* BrLi, free-standing 2D crystal, both in-plane lattice constants changed by +1.6%: DFT (PBEsol) ⟨d_NN⟩ 2.548 Å, thickness t measured between outermost atomic centres 3.035 Å, shortest bond length from Li to its first coordination sphere 2.548 Å, maximum distance from Li to its first-shell neighbors 2.592 Å
* PbCaSb4O12 in P-31m, +2% uniaxial strain along [1-100], other dimensions held: DFT (PBEsol) ⟨d_NN⟩ 2.056 Å, shortest bond length from Ca to its first coordination sphere 2.402 Å, maximum distance from Ca to its first-shell neighbors 2.431 Å
* AgCuCr2Se4 in Cm, +3% biaxial strain in the (001) plane, other dimensions held: DFT-LDA ⟨d_NN⟩ 2.471 Å, shortest bond length from Se to its first coordination sphere 2.431 Å, maximum distance from Se to its first-shell neighbors 2.687 Å
* Hg4SSeTe2 in No. 160, at the lattice parameters of Cd4SSeTe2: DFT (PBEsol) ⟨d_NN⟩ 2.657 Å, average distance from the Hg site to its 4 nearest neighbors 2.702 Å
* GeSb2Se2Te2, sheet, +1.2% biaxial strain in its plane: rev-vdW-DF2 ⟨d_NN⟩ 2.884 Å, thickness t measured between outermost atomic centres 10.72 Å, shortest bond length from Se to its first coordination sphere 2.681 Å, maximum distance from Se to its first-shell neighbors 2.841 Å
* CoPt3Si4 in No. 11, +3% equibiaxial strain in (010), other strain components zero: DFT (PBEsol) ⟨d_NN⟩ 2.388 Å, shortest bond length from Si to its first coordination sphere 2.337 Å, maximum distance from Si to its first-shell neighbors 3.110 Å
* Cl6Cs2PbSn in No. 123, +0.75% [110]/[001] shear strain: DFT (PBE) ⟨d_NN⟩ 3.056 Å, shortest bond length from Pb to its first coordination sphere 2.839 Å, maximum distance from Pb to its first-shell neighbors 2.884 Å
* Ge5Si9 in Imm2, +2.25% shear strain between [100] and [001]: DFT (PBEsol) ⟨d_NN⟩ 2.371 Å, shortest bond length from Ge to its first coordination sphere 2.385 Å, maximum distance from Ge to its first-shell neighbors 2.442 Å
* In9Lu2Sc in No. 164, -2.4% equibiaxial strain in (11-20), other strain components zero: DFT (PBE) ⟨d_NN⟩ 3.161 Å, shortest bond length from In to its first coordination sphere 3.149 Å, maximum distance from In to its first-shell neighbors 3.262 Å
* Ga2InLuO6 in No. 146, at the lattice parameters of ScInGa2O6: DFT (PBE) ⟨d_NN⟩ 2.030 Å, average distance from the Lu site to its 6 nearest neighbors 2.192 Å
* S2Sn, free-standing 2D crystal, +4% uniaxial strain along the shortest lattice vector, other dimensions fixed: DFT (PBEsol) ⟨d_NN⟩ 2.554 Å, thickness t measured between outermost atomic centres 2.897 Å, shortest bond length from Sn to its first coordination sphere 2.554 Å, maximum distance from Sn to its first-shell neighbors 2.605 Å
* PdCrO2 in C2/m, +3% biaxial strain in the (001) plane, other dimensions held: DFT (PBE) ⟨d_NN⟩ 2.020 Å, shortest bond length from Pd to its first coordination sphere 2.051 Å, maximum distance from Pd to its first-shell neighbors 2.051 Å
* Al2PSb in No. 156, at the lattice parameters of Al2AsSb: DFT (PBE) ⟨d_NN⟩ 2.515 Å, average distance from the P site to its 4 nearest neighbors 2.512 Å
* Zr3Si3N8 in P-6, on the lattice of Ge3Si3N8: DFT (PBEsol) ⟨d_NN⟩ 1.777 Å, average distance from the Zr site to its 4 nearest neighbors 2.024 Å
* CaH2O2 in P-3m1, +1.5% biaxial strain in the (0001) plane, other dimensions held: PBE+D3(BJ) ⟨d_NN⟩ 1.256 Å, shortest bond length from O to its first coordination sphere 0.974 Å, maximum distance from O to its first-shell neighbors 0.974 Å
* CoPtGeSi in Pm, +1.5% biaxial strain in the (001) plane, other dimensions held: DFT (PBE) ⟨d_NN⟩ 2.402 Å, shortest bond length from Ge to its first coordination sphere 2.404 Å, maximum distance from Ge to its first-shell neighbors 2.899 Å
* InAlO3, sheet, on the lattice of GaAlO3: DFT (PBEsol) ⟨d_NN⟩ 1.946 Å, thickness t measured between outermost atomic centres 4.977 Å, average distance from the In site to its 4 nearest neighbors 2.025 Å
* GeTe in No. 194, at the lattice parameters of SnTe: r2SCAN meta-GGA ⟨d_NN⟩ 3.117 Å, average distance from the Ge site to its 5 nearest neighbors 3.154 Å
* CdP2S6Zn, free-standing 2D crystal, both in-plane lattice constants changed by +2%: DFT (PBE) ⟨d_NN⟩ 2.188 Å, thickness t measured between outermost atomic centres 3.285 Å, shortest bond length from S to its first coordination sphere 2.060 Å, maximum distance from S to its first-shell neighbors 2.060 Å
* Ge2SeTe in Pmn21, +1.12% shear strain between [001] and [010]: r2SCAN+rVV10 ⟨d_NN⟩ 2.639 Å, shortest bond length from Se to its first coordination sphere 2.540 Å, maximum distance from Se to its first-shell neighbors 2.606 Å
* Al2BiLaO6 in No. 155, +1.5% equibiaxial strain in (0001), other strain components zero: DFT (PBE) ⟨d_NN⟩ 2.049 Å, shortest bond length from Al to its first coordination sphere 1.943 Å, maximum distance from Al to its first-shell neighbors 1.957 Å
* LaPb2TaO6 in C2/m, +2.4% biaxial strain in the (001) plane, other dimensions held: r2SCAN meta-GGA ⟨d_NN⟩ 2.150 Å, shortest bond length from Ta to its first coordination sphere 1.979 Å, maximum distance from Ta to its first-shell neighbors 2.044 Å
* As3In6PSb2 in No. 156, -3.6% equibiaxial strain in (0001), other strain components zero: DFT (PBE) ⟨d_NN⟩ 2.634 Å, shortest bond length from As to its first coordination sphere 2.627 Å, maximum distance from As to its first-shell neighbors 2.636 Å
* Ga4STe3 in No. 156, -3% equibiaxial strain in (0001), other strain components zero: PBE+D3(BJ) ⟨d_NN⟩ 2.495 Å, shortest bond length from Te to its first coordination sphere 2.614 Å, maximum distance from Te to its first-shell neighbors 2.621 Å
* Te2W, free-standing 2D crystal: DFT (PBEsol) ⟨d_NN⟩ 2.713 Å, thickness t measured between outermost atomic centres 3.626 Å, unit-cell edge length a 3.496 Å, average distance from the W site to its 6 nearest neighbors 2.713 Å
* ScNbO4 in Cmmm, +2.4% shear strain between [100] and [001]: r2SCAN meta-GGA ⟨d_NN⟩ 1.994 Å, shortest bond length from Nb to its first coordination sphere 1.952 Å, maximum distance from Nb to its first-shell neighbors 2.021 Å
* In2NiS4 thiospinel, uniaxial ε_[111] = -2.25%, ε_⊥ = 0: DFT (PBEsol) ⟨d_NN⟩ 2.302 Å, shortest bond length from S to its first coordination sphere 2.178 Å, maximum distance from S to its first-shell neighbors 2.189 Å
* Be3CoMnZn3 in No. 115, +3% [110]/[001] shear strain: DFT-LDA ⟨d_NN⟩ 2.357 Å, shortest bond length from Be to its first coordination sphere 2.316 Å, maximum distance from Be to its first-shell neighbors 2.531 Å
* CHf2N3Ti2 in No. 25, +3% equibiaxial strain in (010), other strain components zero: DFT (PBE) ⟨d_NN⟩ 2.218 Å, shortest bond length from C to its first coordination sphere 2.228 Å, maximum distance from C to its first-shell neighbors 2.308 Å
* S4Se2Ta3, free-standing 2D crystal, at the lattice parameters of Mo3Se2S4: DFT (PBE) ⟨d_NN⟩ 2.472 Å, thickness t measured between outermost atomic centres 3.596 Å, average distance from the Ta site to its 6 nearest neighbors 2.491 Å
* Br2Ti, free-standing 2D crystal: r2SCAN meta-GGA ⟨d_NN⟩ 2.599 Å, thickness t measured between outermost atomic centres 3.789 Å, unit-cell edge length a 3.428 Å, lattice parameter b 6.202 Å, average distance from the Ti site to its 10 nearest neighbors 2.857 Å
* SrCaPt10 in P6/mmm, on the lattice of BaSrPt10: DFT (PBE) ⟨d_NN⟩ 2.791 Å, average distance from the Ca site to its 18 nearest neighbors 3.418 Å